NH₂/NH-terminated β-Si₃N₄(10-10) (4.5 NH₂/nm², 4.5 NH/nm²), etch step (*N)SiF3 + HCl(g) → *NH + SiClF3(g) (HCl breaking the last Si-N back bond; once the site has reacted with 2 HF; the site also has a dative bond to *NH2), 1.32 nm² supercell / HSE06-D3(BJ)//r2SCAN+rVV10 / computed pre-reaction bandgap of the thin slab with surface states 4.70 eV / HOMO level of the slab before the etch step (E_vac = 0) -5.64 eV / position of the slab's lowest empty level prior to reaction, with the vacuum level set to zero -0.94 eV / computed band gap Eg of the thin slab after reaction (surface states included, any gas-phase product removed) 4.51 eV / vacuum-aligned highest occupied level of the product slab, free of gaseous products -5.39 eV / lowest unoccupied orbital energy ε_LUMO of the slab relative to E_vac (post-step, any volatile product removed) -0.88 eV